Calculated properties

Task: estimate the SevenNet-l3i5 (machine-learned potential) result for TmSc2O4I (#123).
Answer: elastic stiffness constant C11 212.7 GPa, elastic stiffness constant C12 91.43 GPa, elastic stiffness constant C13 28.03 GPa, elastic stiffness constant C33 96.65 GPa and elastic stiffness constant C44 -7.57 GPa

Task: estimate the LDA result for Ti4PtLi (#123).
Answer: electronic density of states near the Fermi level (within about 0.2 eV) 0.588 states/eV per atom